DFT results

* rhombohedral GeBi₂Te₄ (R3m), two-dimensional crystal, 2 layers: r²SCAN+rVV10 cleavage energy Ecl 0.35 J m-2